Calculated properties

compound & space group & system & functional & result \\
\hline
ZrLiSe₂ & P-3m1 & - & GGA-PBEsol & DOS within ~0.2 eV of E_F 0.386 states/eV per atom; average Fermi velocity 5.440 10⁵ m/s; directionally averaged bare plasma frequency 4.165 eV; ab-plane unscreened plasma frequency 4.845 eV; bare c-axis plasma frequency ω_p,c 2.261 eV; direction-averaged ρλ 16.20 10⁻¹⁶ Ω m² \\
Au₂Ti & I4/mmm & (100) plane strained biaxially by +2.4% & LDA (VWN) & DOS within ~0.2 eV of E_F 0.746 states/eV per atom; average Fermi velocity 2.064 10⁵ m/s; spin polarization P close to the Fermi level 10.62 %; largest atomic spin magnetic moment 0.186 Bohr magnetons \\
MnCrCaP₂ & I-4m2 & (100) plane strained biaxially by +3% & HSE & DOS within ~0.2 eV of E_F 0.329 states/eV per atom; spin polarization P close to the Fermi level 22.32 %; largest atomic spin magnetic moment 3.908 Bohr magnetons; E(ε) − E(0) 9.229 meV per atom; mean biaxial stress (tension positive) 2.683 GPa \\
NbTiGe₂Si₂ & C2 & - & HSE & DOS within ~0.2 eV of E_F 0.219 states/eV per atom \\